Calculated properties

With r2SCAN, we obtain for the (001) surface plane of orthorhombic Zr2GaAl2Sn intermetallic (Pmma, #51) a WF of 4.18 eV.